Computed values

According to PBEsol + Landauer transport, Mn at the Σ13 (510)[001] symmetric tilt grain boundary in fcc Cu (substituting for Cu, 3.07 solute atoms per nm²) (remark: the same calculation in r2SCAN missed its lab check on pure metals' clean boundaries; what a magnetic solute adds depends strongly on the functional; may not be converged) has a RA_doped − RA_clean of 0.058 fΩ m², an area-normalized resistance of 0.169 fΩ m², an electron reflection coefficient R (mean) of 16.1 % and a Landauer–Büttiker conductance per unit area of 0.9505 ×10¹⁵ S/m².
According to PBEsol + Landauer transport, interstitial N at the Σ7 (321)[-111] symmetric tilt grain boundary in CsCl-type RuAl (3.0 solute atoms per nm²) (remark: the same calculation in r2SCAN missed its lab check on pure metals' clean boundaries; may not be converged) has a RA_doped − RA_clean of 0.17 fΩ m², an area-normalized resistance of 1.24 fΩ m², an electron reflection coefficient R (mean) of 63.0 % and a Landauer–Büttiker conductance per unit area of 0.5071 ×10¹⁵ S/m².